Calculated properties

HSE06 run on In dangling bond (backed by two P and one O) with Mg in place of the In near the interface of Al2O3 on In-terminated InP(001), d = 0.4 Å into InP, measured from interface 1 (Al₂O₃ on the upper, cation-terminated (001) face of InP) (remark: one site in one model; includes a wider rearrangement of the stack; a hybrid's energy for a metal is a doubtful reference; not checked against measurements) finished: passivation reaction energy (negative if exothermic) exchanging atoms with hcp Mg and tetragonal In (Fermi level at mid-gap of InP) = -1.42 eV